Computed values

GaSiO3 (P-31m), +0.75% shear strain between [1-100] and [0001] by GGA-PBEsol → effective mass of electrons 0.39 m₀
Ni2MnFe (Pmm2) by mBEEF → near-Fermi-level density of states (DOS, window half-width ≈ 0.4 eV) 0.755 states/eV per atom, spin polarisation of the electronic states near the Fermi level -31.61 %, highest spin moment of any atom 3.465 μ_B
InPtSi (Pnma) by MACE-MPA-0 (machine-learned potential) → compression modulus 108 GPa
H4MnO2Cl2 (C2/m), +3% uniaxial deformation along [001], cell otherwise fixed by r²SCAN (remark: not the ground state) → total magnetic moment per atom 0.6 Bohr magnetons per atom
CH4N2Se (Pmc2_1), at 3 gigapascals by r2SCAN+D3(BJ) → mean atomic volume 10 Å^3/atom
PbCd3S4 (Cc) by PBEsol+D3(BJ) → orientationally averaged effective hole mass (harmonic average) 0.927 m₀
Ba2SrInO (P4/mmm) by r²SCAN → elastic tensor component C33 62.90 GPa, elastic tensor component C44 26.44 GPa, Poisson's ratio (Voigt–Reuss–Hill average) 0.256, longitudinal wave velocity of the polycrystalline aggregate 3.533 km/s, shear sound speed (polycrystalline) 2.024 km/s, Debye temperature derived from elastic moduli 211.5 K
YRh2GaPb (P4/nmm) by r²SCAN (remark: without LO-TO splitting) → ω_max(Γ) 221 cm⁻¹